Computed values

Within r2SCAN+rVV10, a single Zn adatom on Nb(110) is found to have a shortest distance to an Nb atom at the most stable adsorption site of 2.67 Å, a zad − z_top(clean) at the lowest-energy site of 2.02 Å, a net Bader charge at the lowest-energy adsorption site of -0.26 e and an unsigned Hirshfeld spin moment of the adatom in its ground-state adsorption site of 0.00 μ_B.